Calculations on the gas-phase dissociative ionization e⁻ + GeH(OMe) → Ge(OMe)⁺ + H + 2 e⁻ with r2SCAN-D4//ωB97X-D3(BJ) (remark: not checked against measurements) yield a thermodynamic threshold (T = 0 K) of 9.40 eV.